DFT results

| compound | symmetry | case | functional | cleavage energy Ecl [J m-2] |
|---|---|---|---|---|
| PtSnS2Se2 | Cm | 2D sheet, thickness 1 layer | rVV10 | 0.41 |